Calculated properties

Calculations on a substrate-free HfO$_2$ film 6 cation layers thick, cut parallel to the (001) plane of the monoclinic P21/c crystal ((2×1) surface supercell, unpassivated, 1 Mg_Hf + 1 V_O per 53 Å², dopants in the top cation layer) with r2SCAN on r2SCAN+rVV10 geometries (remark: the same calculation in r2SCAN+rVV10 missed its lab check) yield a Mg segregation energy relative to the central layer of the film, negative for favorable segregation of -2.063 eV per Mg.